formula	symmetry	system	theory	remark	result
SiO2 on Si3N4	-	N atom (bonded to 3 Si at 1.67 to 1.75 Å; bonded to the added Si; 6.4 Å into the amorphous Si3N4 from the other interface) at interstitial Si (charge +2; 6.8 Å into the amorphous Si3N4 from the interface) in a stack	r²SCAN ΔSCF on HSE06 geometries	atoms' shifts narrowly missed their lab check; one small model of the interface; includes a wider rearrangement of the stack; a bond of the stack has broken; not converged with the cell's size	ΔBE(N 1s) vs. the interior mean of defect-free amorphous Si₃N₄ 0.57 eV
HfO₂ (amorphous) on WSe₂ (monolayer)	-	O atom (bonded to 3 Hf at 2.00 to 2.20 Å; 1.1 Å from the defect's centre; 3.4 Å into the amorphous HfO2 from the interface) at an O vacancy (charge +2; 4.2 Å into the amorphous HfO2 from the interface) in a stack	PBEsol ΔSCF on HSE06+D3(BJ) geometries	atoms' shifts narrowly missed their lab check; one small model of the interface; atoms move off their sites	ΔBE(O 1s) vs. the interior mean of defect-free amorphous HfO₂ 0.25 eV; ΔE_init(O 1s) relative to the mean binding energy inside defect-free a-HfO₂ 0.26 eV; final-state shift ΔE_FS(O 1s) vs. the mean line inside a-HfO₂ without the defect -0.01 eV
La_i in Si-rich a-SiN:H with 13 at.% H	-	charge state +3, E_F at midgap, averaged over the lowest-energy site of each cell	DD-PBE0 on r²SCAN geometries	not checked against measurements; the glass is a bond-switching model	solution energy relative to a free La atom -3.27 eV
Ti segregated to the coincidence interface between Cu(111) and Al-terminated wurtzite AlN(0001)	-	area per solute 0.72 nm², supercell with 13:9 surface cells, rotation angle 13.9°, in-plane strains in AlN of -2.2% and -2.2%	r2SCAN meta-GGA	not checked against measurements; an idealized interface, with no sites tried inside the AlN; the conductor would break within itself first; includes a transfer of charge that parted faces wouldn't have	free-surface segregation energy of a substitutional solute in bulk copper, segregated to the AlN fracture surface (negative if bound) 1.24 eV
periodic (110) heterostructure of alternating SrTiO₃ and SrHfO₃ perovskite layers	-	P21 structure at zero stress, 3 + 1 cation planes per period, a ≤ b (pseudocubic)	DFT-LDA	not checked against measurements; omits the quantum motion that keeps real SrTiO3 non-polar	polar displacement parallel to a averaged over titanium sites 0.000 Å; average Ti polar off-centering along b 0.000 Å; site-averaged Ti polar displacement δ_c 0.100 Å
HfO₂	Pca2₁, #29	defect pair of a vacancy on the O sublattice and Zr substituting for Hf, charge +1, spin 1/2, on the O site with 3 Hf at a mean 2.10 Å, about C1 symmetry, nucleus: Zr with 6 O at 2.11 to 2.21 Å, part of the defect and with the most spin	r²SCAN on HSE06 geometries	the electron may be partly the host's own; the isotropic part lacks core polarization; in a test radical the isotropic part was over 25% off the all-electron value	⁹¹Zr dipolar hyperfine term T (A∥ = a_iso + 2T) -15.0 MHz
subsurface P interstitial at the Si-terminated IrSi(011) surface	-	b < a < c setting, P coverage 1.3 nm⁻², lowest-energy site 2.15–4.3 Å deep	r²SCAN+rVV10 on rescaled rev-vdW-DF2 geometries	the same calculation in rev-vdW-DF2 missed its lab check on pure metals; a whole plane shifted sideways, so it may depend on the slab's size	absorption energy of P relative to PH₃(g) − 3/2 H₂(g) (negative = exothermic) 2.06 eV; E − E(P on surface) 2.89 eV
gaseous H2O2	-	name: hydrogen peroxide	binary-encounter-Bethe (BEB) theory on G0W0 levels//ωB97X-D3(BJ)	not checked against measurements	ionization rate constant K_iz for Maxwellian electrons at T_e = 2 eV 3.9e-17 m³/s; ionization rate constant K_iz for Maxwellian electrons at T_e = 3 eV 4.2e-16 m³/s; ionization rate constant K_iz for Maxwellian electrons at T_e = 5 eV 3.5e-15 m³/s; ionization rate constant K_iz for Maxwellian electrons at T_e = 10 eV 2.2e-14 m³/s
Ge(111), with one H on each top Ge atom	-	etch step (*Ge)SiF3 + HF(g) → *GeH + SiF4(g) (HF breaking the last Si-Ge back bond), 1.25 nm² cell	HSE06-D3(BJ)//r²SCAN+rVV10 with a ωB97M-V cluster correction	not checked against measurements	reactant adsorption energy (negative if bound) -0.21 eV; ΔE_rxn with reactants and products at infinite separation -1.04 eV; energy of the adsorbed products relative to the separated reactants -1.25 eV; energy required to desorb the volatile reaction product 0.21 eV
SiCl₃F on (131)-oriented C54 TiSi₂ with a mixed Si/Ti terminating layer (crystal axes chosen so that a < b < c)	-	-	optB88-vdW//rev-vdW-DF2	the same calculation in rev-vdW-DF2 missed its lab check on binding energies	harmonic-oscillator adsorption free energy at 10 Pa, 200 °C 0.39 eV; harmonic-oscillator adsorption free energy at 10 Pa, 300 °C 0.64 eV; harmonic-oscillator adsorption free energy at 10 Pa, 400 °C 0.88 eV
amorphous gallium zinc oxide with an atomic Ga:Zn ratio of 5:1	-	Zn atom (bonded to 4 O at 1.92 to 2.24 Å), defect-free, melt-quenched sample 4	r²SCAN with semicore states	such values missed their lab check; a learned potential made the glass; the sign means little, as η is near 1	C_Q(⁶⁷Zn) -21.7 MHz
monoclinic ZrO₂	-	Ir substituting for Zr, charge -2, spin 1/2, about C1 symmetry, nucleus: Ir with 4 O at 1.93 to 2.07 Å and 1 Zr at 2.83 Å, part of the defect and with the most spin	DD-PBE0 on HSE06 geometries	transition-metal guests' couplings missed their lab check; this charge is never the stable one; much of the isotropic part may be the PAW potential's error; the PAW potential made test molecules' isotropic parts too large; the orbital term is left out, and may be large; the isotropic part lacks core polarization	A_iso(¹⁹³Ir) -46.5 MHz
Cl-for-Si substitution at the NiSi₂(111)/3C-SiC(111) coincidence-lattice interface with Si/Si terminations	-	area per solute 1.13 nm², supercell with 9:13 surface cells, rotation angle 13.9°, in-plane strains in SiC of 2.9% and 2.9%	RPBE	not checked against measurements; an idealized interface, with no sites tried inside the SiC	solute segregation energy to the energetically preferred site from a substitutional site in bulk NiSi₂ (negative if bound) -1.68 eV
a-As₂Se₃	-	one H2O molecule, closest guest–host pair H···Se at 2.28 Å, in one cell's bottleneck centred 2.18 Å from the nearest atom of the glass without the guest	r²SCAN on r²SCAN+rVV10 geometries	not checked against measurements; a learned potential made the glass	overall permeation barrier along the optimal minimum-energy path (MEP) through the glass, referenced to the isolated gas species 0.14 eV; migration energy E_m (deepest site to the peak of the lowest-barrier path across the glass) 0.57 eV
amorphous Si₃N₄ slab bearing 4.3 NH₂ and 4.3 NH per square nanometer of surface	-	band of the Hf-N stretch of N bonded to two C and Hf (mixed with the torsion of CH3 bonded to N; one mode per cell) at the reacting site after the step N-H* + Hf(NMe2)4 → N-Hf(NMe2)3* + HNMe2, simulation cell of 1.2 nm²	rev-vdW-DF2	one small patch, and a learned potential made the glass; the product may have lower forms	bond length averaged over the stretching bonds 2.081 Å
ordered Mg₀.₅Zn₀.₅O	Pmc2₁, #26	K substituting for Zn, ordered alloy	DD-RSH-CAM	a further charge may be stable; this method missed its lab check	highest stable defect charge state 1 e; lower limit of the stable charge states -1 e
the reaction CH3C(CH3)NCCHN* → CH3C(CH2)NCCHN* + H* on Co/Si-terminated CoSi2(110)	-	-	harmonic transition-state theory on optB88-vdW//rev-vdW-DF2	the same calculation in rev-vdW-DF2 missed its lab check on barriers	log10(k_f/s⁻¹) at 200 °C 2.2; log10(k_f/s⁻¹) at 300 °C 3.9; log10(k_f/s⁻¹) at 400 °C 5.1; common logarithm of the rate constant of the back reaction in s⁻¹ per site, at 300 °C and unit coverages 7.6
gas-phase ligand-exchange reaction SiHCl₃ + SiF₄ → SiHCl₂F + SiClF₃	-	-	ωB97M-V//ωB97X-D3(BJ)	-	Eckart tunnelling factor κ at 100 °C for the highest TS 1; Eckart tunnelling factor κ at 200 °C for the highest TS 1; Eckart tunnelling factor κ at 300 °C for the highest TS 1; Eckart tunnelling factor κ at 400 °C for the highest TS 1
a-GeSe	-	reaction Ge-Ge + H2 → Ge-H + H-Ge of one molecule with one Ge-Ge bond, lowest among the bonds of this kind examined	r²SCAN on r²SCAN+rVV10 geometries	the same calculation in r2SCAN+rVV10 missed its lab check on reaction energies; a learned potential made the glass	ΔE_rxn (vs. free molecule + empty glass, negative = favourable) 0.30 eV
Zn_Hf point defect close to the interface of amorphous HfO₂ on amorphous InGa₃Zn₂O₈	-	0.1 Å into the amorphous InGa3Zn2O8 from interface 1, at a site bonded to 6 O, Fermi level at the VBM of amorphous InGa3Zn2O8, against hcp Zn and hcp Hf	HISS	one site in one model; includes a wider rearrangement of the stack; not converged with the cell's size; its depth differs with its charge; a hybrid's energy for a metal is a doubtful reference; not checked against measurements	ΔH_f (q = -2) 13.12 eV
amorphous oxide with a metal composition of In:Ga:Zn = 1:4:1	-	Zn atom (bonded to 4 O; to 5 O without the defect; 3.63 Å from the defect) at an O vacancy holding two H (charge +2; as one H on metal and a hydroxyl; the missing O was bonded to 3 Ga; nearest metals Ga at 1.5 Å, Zn at 2.9 Å, Ga at 3.0 Å, Ga at 3.0 Å and Ga at 3.0 Å)	r2SCAN meta-GGA	not checked against measurements; a learned potential made the glass; includes a lasting rearrangement of the glass; without the cell's charged background, about 0.2 eV higher per unit of positive charge; with the core hole its sign may differ	initial-state Zn 1s binding energy relative to the average for zinc in the defect-free film -0.08 eV; initial-state Zn 1s core-level binding energy shift relative to the same atom in the defect-free structure 0.04 eV
a shorted capacitor of polar (Pca21) Hf0.5Zr0.5O2 (001) between Mo(110) electrodes	-	8 cation planes thick, ordered alloy, bcc Mo strained to fit the film, abrupt single-domain model, polarization counted from cubic fluorite, with Mg in place of all the outermost cations and 1 O removed for each outermost cation at its top interface, polarized toward the top interface	PBEsol on r²SCAN+rVV10 geometries	the same calculation in HSE06 missed its lab check; the film became distorted at an interface	φ_Bn at the interface where P points from the electrode into the film 1.45 eV; Φ_n (P pointing toward the interface) 2.09 eV; depth of the valence-band maximum below the electrode Fermi level (P away from the interface) 2.60 eV; hole SBH at the interface on the head side of the polarization vector 1.95 eV
clean (110) facet of RuAl	-	ordered monolayer of the thiol C6H6S (R-SH → RS* + ½ H2, R = phenyl), packing density 3.99 molecules/nm², 2 per supercell	rev-vdW-DF2	this kind of calculation missed its lab check; r2SCAN+rVV10's magnetism here may be an artefact; such tilts were far too large; a ring has leant over, and binds through its carbons	mean tilt angle θ of the tails relative to the surface normal 50.5 deg
reaction Ru(acac)2(CO)2(g) + 5 O2(g) → Ru(s) + 4 CO2(g) + 8 CO(g) + 7 H2(g)	-	acac: acetylacetonate	RPBE//rev-vdW-DF2	this method missed its lab check, putting depositions too far uphill	reaction energy from total electronic energies -10.25 eV; reaction free energy at 200 °C with each gas at 1 bar -20.57 eV; reaction free energy at 300 °C with each gas at 1 bar -22.36 eV; reaction free energy at 400 °C with each gas at 1 bar -24.15 eV
gas-phase dissociative ionization e⁻ + La(NH2)(OEt)2 → La(NH2)(OEt)⁺ + OEt + 2 e⁻	-	-	r²SCAN-D4//ωB97X-D3(BJ)	not checked against measurements; a structure keeps a stray imaginary mode	reaction threshold energy from thermochemistry at 0 K 9.15 eV
SiGe (F-43m) with Cd on 6.25% of the Ge sites (1.5×10²¹ cm⁻³)	-	ordered alloy, periodic array of neutral dopants, at the undoped r2SCAN lattice, no spin-orbit coupling	LAK on r²SCAN geometries	the same calculation in HSE06 missed its lab check	Drude effective mass for an equal density of holes in the rigid bands of the undoped host 0.405 m_e; unscreened plasma energy of the undoped host in the rigid-band approximation at the same hole concentration 3.16 eV
HfAl₃	I4/mmm, #139	substrate-free layer, 0.45 nm thick, parallel to the (101) plane, D022, 5 layers thick, both faces Al-terminated, termination plane 0.90 Å over the next Al layer	RPBE on rescaled r²SCAN geometries	this method missed its lab check on elements' work functions	Φ 3.93 eV
the aqueous cleavage of the Zr-O bond of ZrF3-OZr(OH)3 (a cluster model of ZrO2) by H2O2 (keeping its O-O bond)	-	3 further explicit waters, etchant at 1 mol/L, an alternative to the lowest path found, a path on which the metal first binds the new group	ωB97M-V/SMD//B3LYP-D4	this method missed its lab check; the metal has fewer neighbors than in many solids, so may react far more easily than its film; the metal may hold too few waters; ωB97M-V's barriers on metals are below measured ones; forms with a further bridge, which can be much lower, were left out	largest free energy barrier at 25 °C measured from the reactants or any preceding minimum 59.8 kJ mol⁻¹
amorphous gallium zinc oxide with an atomic Ga:Zn ratio of 2:1	-	O atom (bonded to 2 Ga and 1 Zn; 2.56 Å from the defect) at an O vacancy (charge +2; the missing O was bonded to 3 Ga; nearest metals Ga at 2.1 Å, Ga at 2.1 Å, Ga at 2.6 Å, Ga at 2.8 Å and Zn at 2.9 Å)	LAK on r²SCAN geometries	such values missed their lab check; a learned potential made the glass	¹⁷O quadrupole coupling C_Q (eQV_zz/h) 4.58 MHz
low-cristobalite SiO₂(101) (single-silanol coverage: 4.9 nm⁻²)	-	band of the rock of CH3 bonded to Si (mixed with the antisymmetric Si-C stretch of CH3 bonded to Si; the 3rd highest in wavenumber of 3 such; 2 modes per cell) at the reacting site before the step O-SiMe3* + AlMe3 → O-AlMe2* + SiMe4 (earlier: SiMe3(NMe2) binds at O-H and loses NMe2 as HNMe2), simulation cell of 1.6 nm²	r²SCAN+rVV10	less sure, as it couples to atoms that were held	relative contribution of the named vibration to the band 64 %
Cu substituting for Co at the coincidence interface of Si-terminated CoSi₂(111) with Si-terminated 3C-SiC(111)	-	area per solute 1.10 nm², supercell with 9:13 surface cells, rotation angle 13.9°, in-plane strains in SiC of 1.5% and 1.5%	r2SCAN meta-GGA	not checked against measurements; an idealized interface, with no sites tried inside the SiC	E_seg^FS, substitutional solute from bulk CoSi₂ to the CoSi₂ fracture surface (negative = bound) -0.63 eV
polar orthorhombic Hf₀.₅Zr₀.₅O₂ (space group Pca2_1) with 3.12% of the cations replaced by Ga and 1.56% of the anions replaced by F	-	zero external stress, one Zr₁₆Hf₁₅GaO₆₃F SQS supercell, one domain, index 1 for the long axis and 3 for the polar axis, pointing along P relative to fluorite	r2SCAN meta-GGA	not checked against measurements	elastic constant C11 347 GPa; elastic constant C22 391 GPa; elastic constant C33 393 GPa; elastic constant C23 128 GPa; elastic constant C13 100 GPa; elastic constant C12 130 GPa